First-principles data

low-density amorphous InGaZnO<sub>4</sub> (5.24 g/cm³), O atom (bonded to 1 In, 1 Ga and 1 Zn; 2.98 Å from the defect) at interstitial H (charge +1; as a hydroxyl; nearest metals Ga at 2.4 Å, In at 2.6 Å, Zn at 3.2 Å, Zn at 3.4 Å and Ga at 3.8 Å) by r2SCAN (remark: such values missed their lab check; a learned potential made the glass; the structure isn't a minimum in HSE06) → ¹⁷O quadrupolar coupling constant C_Q 6.01 MHz, quadrupolar asymmetry 0.34